Calculated properties

We ran DFT (r2SCAN) on tetragonal RhZrSc2 (P4/mmm, No. 123) and found that its ρ × λ (worst axis) is 19.8 ×10⁻¹⁶ Ω m².
When orthorhombic Ti2PS10 (P21212, No. 18) is calculated with r2SCAN+rVV10, the Ti 3d orbital occupancy per atom is 2.7, the occupied Ti 3d band centre relative to the VBM is -2.35 eV, the P 3p orbital occupancy per atom is 2.8, the S 3p orbital occupancy per atom is 4.3 and the occupied S 3p band centre relative to the VBM is -3.09 eV.
We ran DFT (r2SCAN) on cubic samarium dihydride and found that its CIELAB lightness L* is 55, its a* is -6, its CIELAB yellow-blue coordinate b* is -9 and its CIELAB chroma is 11.
When monoclinic Ag6MgSc2 (C2/m, No. 12) is calculated with DFT (r2SCAN), the CIELAB lightness L* is 76, the a* is 2, the CIELAB yellow-blue coordinate b* is 3 and the CIELAB chroma is 3.
When hexagonal AlPtTi (P63/mmc, No. 194) is calculated with DFT (r2SCAN), the shear modulus G is 56.2 GPa, the Young's modulus is 152 GPa, the Poisson's ratio is 0.35, the theoretical density is 9.76 g cm⁻³, the bulk modulus of elasticity is 164 GPa and the universal elastic anisotropy (A_U) is 1.0.
We ran DFT (r2SCAN) on tetragonal AlNi2Zr2 (P4/mbm, No. 127) and found that its Drude plasma frequency is 3.57 eV, its v_F,rms is 3.69 ×10⁵ m/s, its figure of merit ρ_0λ is 15.1 ×10⁻¹⁶ Ω m², its lowest free-carrier plasma energy is 2.60 eV, its maximum plasma frequency is 4.97 eV and its ρλ along the most favorable axis is 8.28 ×10⁻¹⁶ Ω m².
When monoclinic TlK3Cs2Cl6 (C2/m, No. 12) is calculated with r2SCAN+rVV10, the m_e* is 1.10 m_0.
We ran r2SCAN+rVV10 on orthorhombic MgCaSrSbP (Cmc21, No. 36) and found that its m_h* (∥ a) is 0.26 m_0, its hole effective mass along the b axis is 1.9 m_0 and its hole effective mass along the c axis is 2.3 m_0.
When tetragonal InMn2CuSe4 (I-42m, No. 121) is calculated with r2SCAN+rVV10, the shear modulus G is 17.9 GPa, the Young's modulus is 48.7 GPa, the Poisson's ratio is 0.36, the theoretical density is 5.16 g cm⁻³, the bulk modulus of elasticity is 58.9 GPa and the universal elastic anisotropy (A_U) is 0.89.
We ran DFT (r2SCAN) on CaSc4O6 (Cmcm) and found that its elastic constant C44 is 54.3 GPa, its elastic constant C55 is 70.6 GPa and its elastic constant C66 is 119 GPa.
When tetragonal V4Bi3EuO16 (P-4m2, No. 115) is calculated with DFT (r2SCAN), the average Bader volume of Eu is 14.7 Å^3, the average Bader volume of Bi is 16.1 Å^3, the average Bader volume of V is 7.6 Å^3 and the average Bader volume of O is 15.5 Å^3.
When trigonal Cs3AgSe2O8 (P-3m1, No. 164) is calculated with DFT (r2SCAN), the m_h* (ab plane) is 4.7 m_0 and the hole effective mass along the c axis is 11 m_0.
When monoclinic InSb2S4I (C2/m, No. 12) is calculated with r2SCAN+rVV10, the ⟨q_Bader⟩(In) is 1.43 e, the ⟨q_Bader⟩(Sb) is 1.26 e, the ⟨q_Bader⟩(S) is -0.87 e and the ⟨q_Bader⟩(I) is -0.48 e.
We ran r2SCAN+U on DyFe2PaO8 (I-4m2) and found that its energy separation to the next valence band of the same spin is 0.12 eV.
We ran DFT (r2SCAN) on hexagonal CuPt2Mg3Y3 (P-62m, No. 189) and found that its calculated band gap including spin-orbit coupling is 0.00 eV.
We ran DFT (r2SCAN) on Er5Si4 (Pnma) and found that its density of states at the Fermi level is 0.68 per eV per atom.
We ran DFT (r2SCAN) on rhombohedral Ni3Mg (R-3m, No. 166) and found that its ρ × λ (worst axis) is 12.0 ×10⁻¹⁶ Ω m² and its current spin polarisation P is 29 %.
We ran r2SCAN+rVV10 on hexagonal TlAs4O6I (P6/mmm, No. 191) and found that its conduction-band density-of-states effective mass is 0.75 m_0, its effective density of states in the conduction band at 300 K is 1.6e+19 cm⁻³, its splitting between the lowest and second-lowest conduction bands is 0.00 eV, its m_h is 0.91 m_0, its valence-band density-of-states effective mass is 2.2 m_0 and its effective density of states in the valence band at 300 K is 7.9e+19 cm⁻³.
We ran DFT (r2SCAN) on tetragonal Au4Ag4Sb (I4/mmm, No. 139) and found that its ε_2 at 0.5 eV excluding the intraband (Drude) term is 88, its ε_2 at 0.75 eV excluding the intraband (Drude) term is 54, its ε_2 at 1 eV excluding the intraband (Drude) term is 41, its ε_2 at 1.25 eV excluding the intraband (Drude) term is 34, its ε_2 at 1.5 eV excluding the intraband (Drude) term is 27 and its ε_2 at 2 eV excluding the intraband (Drude) term is 16.
We ran r2SCAN+rVV10 on K3Pr2HoSe6 (C2/m) and found that its E(VB) − E(VB−1) is 0.00 eV.
We ran r2SCAN+rVV10 on tetragonal ordered BaMg0.5Zn0.5Bi2 (I-4m2, No. 119) and found that its Bi 6p orbital occupancy per atom is 4.2 and its normalized first moment of the occupied Bi 6p projected density of states about E_F is -2.06 eV.
We ran DFT (r2SCAN) on triclinic InY2La3 (P-1, No. 2) and found that its elastic constant C44 is 12.5 GPa, its elastic constant C55 is 21.0 GPa, its elastic constant C66 is 22.7 GPa, its elastic constant C14 is 1.7 GPa, its elastic constant C15 is -2.1 GPa and its elastic constant C16 is -0.2 GPa.
We ran DFT (r2SCAN) on monoclinic W2Y2C3 (C2/m, No. 12) and found that its electric field gradient V_zz at Y is -3.12 ×10²¹ V/m², its electric field gradient asymmetry η at the yttrium nucleus is 0.05, its electric field gradient V_zz at W is -43.9 ×10²¹ V/m² and its electric field gradient asymmetry η at the tungsten nucleus is 0.30.
We ran DFT (r2SCAN) on ScTi3S6 (P-1) and found that its shear modulus G is 47.5 GPa, its Young's modulus is 115 GPa, its Poisson's ratio is 0.21, its theoretical density is 3.29 g cm⁻³, its bulk modulus of elasticity is 65.1 GPa and its universal elastic anisotropy (A_U) is 0.09.
When orthorhombic Sc3Sb2Te (Immm, No. 71) is calculated with r2SCAN+rVV10, the average Bader volume of Sc is 12.3 Å^3, the average Bader volume of Sb is 38.2 Å^3 and the average Bader volume of Te is 37.7 Å^3.
We ran DFT (r2SCAN) on cubic Ir4NaP12 (Im-3, No. 204) and found that its volume per atom is 15.5 Å³ per atom.
We ran r2SCAN+U on orthorhombic UPO5H (Cmce, No. 64) and found that its unsigned on-site spin magnetic moment (U, w/ SOC) is 1.60 μB.
We ran DFT (r2SCAN) on rhombohedral InIrZr6 (R-3, No. 148) and found that its calculated band gap including spin-orbit coupling is 0.00 eV.
We ran DFT (r2SCAN) on monoclinic NbCa2K3O6 (C2/m, No. 12) and found that its r²SCAN bandgap excluding SOC is 4.15 eV.
When monoclinic C5H7Cl2NO2 (P21/c, No. 14) is calculated with r2SCAN+rVV10 shifted to the HSE06 gap, the n_∞ is 1.74, the optical dielectric constant is 3.04, the n(589 nm) is 1.79, the birefringence in the long-wavelength limit is 0.237, the birefringence at 589 nm is 0.275 and the Abbe number (ν_d) is 22.
We ran r2SCAN shifted to the HSE06 gap on SrYO(BO3) (Pnma) and found that its refractive index for 589 nm light polarised parallel to the a-axis is 1.76, its refractive index n_b at 589 nm is 1.74 and its index of refraction along c at a wavelength of 589 nm is 1.77.
When monoclinic InAu2Mg8 (C2/m, No. 12) is calculated with DFT (r2SCAN), the average Bader volume of Mg is 9.8 Å^3, the average Bader volume of Au is 53.6 Å^3 and the average Bader volume of In is 55.3 Å^3.